- cyclo[CH(SiCl)CHCHCHCH] adsorbed on Si-terminated C49-TiSi2(021) (axes a < c < b): rev-vdW-DF2 shortest bond from adsorbate Si to surface Si 2.34 angstrom, closest Si(ads)–Ti(surf) contact 2.91 angstrom, closest C(ads)–Si(surf) contact 1.98 angstrom, d(Cl–Si) in the adsorbate 2.11 angstrom, d(Si–C) in the adsorbate 1.92 angstrom, longest C–C bond in the adsorbed species 1.55 angstrom